BiSbSeTe2, sheet
functional: vdW-DF-cx
ionization potential: 5.3 eV

SiGe(100) surface [Iba2], 6.8-Å-thick slab passivated with hydrogen
functional: DFT (r2SCAN)
ionization potential: 4.4 eV